{"formula": "BaIrPd2Ga4", "sg": "R-3m", "xc": "DFT (r2SCAN)", "states at Fermi level with spin-orbit coupling [per eV per atom]": 0.45}
{"formula": "TlV₂Cl₈", "sg": "C2/m, No. 12", "xc": "r2SCAN+U+rVV10", "band centre from the Fermi level (filled shells, Cl 3p) [eV]": -3.16}